Calculated properties

Calculations on Sm3AuO6 (space group P-1) with HSE06 yield an electronic permittivity of 4.37, a lowest optical vibration at Γ of 71 cm⁻¹ and a highest vibration at Γ, with the longitudinal shift of 685 cm⁻¹. With AMSET without the carriers' screening of phonons (r2SCAN's bands fitted to HSE06's, with spin-orbit coupling), we obtain for 3C-GaP a mobility of electrons at 600 K by AMSET of 111 cm²/(V s), a peak power factor with electrons at 600 K by AMSET of 59.4 μW/(cm K²), a Seebeck coefficient with 10¹⁹ electrons per cm³ at 600 K by AMSET of -414 μV/K, a peak figure of merit with electrons at 600 K for an assumed lattice of 1.46, a mobility of electrons at 600 K by AMSET along the second-best axis of 111 cm²/(V s) and a rate at which polar phonons scatter electrons in the pure crystal at 600 K of 32.1 per ps. With HSE06, we obtain for tetragonal Fe2ZnPb3Ag6S12 (space group I-4) a calculated band gap of 0.00 eV. With r2SCAN, we obtain for hexagonal AuCoO2 (space group P63/mmc) a bulk modulus of 214 GPa. Calculations on GaAlSb2 (space group P-4m2) with DD-RSH-CAM with spin-orbit coupling yield a calculated band gap of 0.91 eV. With HSE06, we obtain for tetragonal TiCu2Cs2Se4 (space group P42/mcm) a calculated band gap of 2.23 eV. Calculations on triclinic SnZnF4(0 0 1) surface (space group P-1) with r2SCAN yield an ionization energy of 6.10 eV. Calculations on CuMg2AlS4 (space group I-42m) with r2SCAN yield a net moment of 0.00 μB/atom. With HSE06, we obtain for chalcopyrite AlAgTe2 a least vertical distance from the electrons' band to the next, near its edge, in HSE06, up to 5 eV of 0.46 eV. With HSE06, we obtain for orthorhombic Ga2Ba3N4 (space group Pnna) a calculated band gap of 2.65 eV. Calculations on the (010) surface of CsTlTe5 (space group Cmcm) with r2SCAN+rVV10 yield an ionization energy of 3.59 eV. With r2SCAN, we obtain for cubic Co8N (space group Fm-3m) a bulk modulus of 221 GPa. Calculations on rhombohedral Y4As3 (space group R-3m) with rev-vdW-DF2 yield a volume of 26.3 Å³/atom. Calculations on hexagonal Ta3In2S6 (space group P-62m) with r2SCAN yield a width of the hyperbolic range of photon energy of 0.00 eV, a chroma C* of 9, a lightness L* of 67.1, a redness a* of 1, a yellowness b* of -9 and a least plasma energy over polarisations of 1.22 eV. Calculations on orthorhombic Sc4O (space group Cmce) (wavelength: 633, thickness: 10) with PBEsol, from the optical spectrum yield a plasma energy of the free electrons of 2.45 eV. Calculations on the (110) surface of Cr2TiO5 (space group Cmcm) with r2SCAN+U yield an ionization energy of 5.52 eV. With strained cells' stresses (r2SCAN+rVV10), we obtain for hexagonal BeNaSb (space group P63/mmc) a longitudinal modulus, as AMSET was given it of 76 GPa. With r2SCAN, we obtain for orthorhombic ZrGd2O5 (space group Pnma) a shear modulus of 62 GPa and a Young's modulus of 159 GPa. With r2SCAN, we obtain for tetragonal W3Nb5 (space group P4/mmm) a net moment of 0.00 μB/atom. Calculations on orthorhombic Nb5Ti (space group Cmmm) with r2SCAN yield a density of 7.94 g/cm³, an energy above competing phases of 20 meV/atom, a cohesive energy of 6.12 eV/atom and a states at Fermi level of 1.47 per eV per atom. Calculations on triclinic MnGeP4O14 (space group P1) with r2SCAN+U yield a bulk modulus of 88 GPa. Calculations on 3R-ZrCl2 (space group R3m) with full matrix elements in PBEsol, on HSE06's bands (remark: not converged) yield a hole mobility from full matrix elements of 680 cm²/(V s). Calculations on monoclinic Sr3Ge2As4 (space group P21/c) with r2SCAN yield an electronic permittivity of 9.73. Calculations on tetragonal ReTi2B2(1 1 1) surface (space group P4/mbm) with r2SCAN yield a surface energy of 3.58 J/m2.